First-principles data

compound & case & theory & remark & oxygen K-edge XAS onset (0.25 Mb cross-section threshold) [eV] & spectral centroid Ec of the oxygen K-edge absorption in the range 528 to 548 eV [eV] & O K-edge XAS peak position (1st of 3 peaks) [eV] & energy position of oxygen K-edge XANES peak 2 of 3 [eV] & energy of the 3rd of 3 absorption maxima at the oxygen K edge [eV] \\
\hline
low-density amorphous structure of InGaZnO4 at 5.24 grams per cubic centimetre & O atom (neighbours Ga at 1.82 Å (which has 4 O), In at 2.15 Å (6 O), In at 2.18 Å (5 O)), sample 4, generated by quenching, no defect introduced, smeared by 1 eV, energy axis anchored to the peak position measured for ZnO & LAK with a full core hole on r2SCAN geometries & such values missed their lab check; a learned potential made the glass & 531.87 & 538.53 & 533.8 & 536.8 & 544.3 \\